Computed values

Formula & Symmetry & Functional & Result \\
\hline
AgInSeTe & I212121 & r2SCAN+rVV10 & formation energy -0.40 eV/atom \\
AlGaS3 & Cmc21 & r2SCAN+rVV10 & nearest neighbours (Ga–S) 2.22 Å; nearest neighbours (Al–S) 2.37 Å \\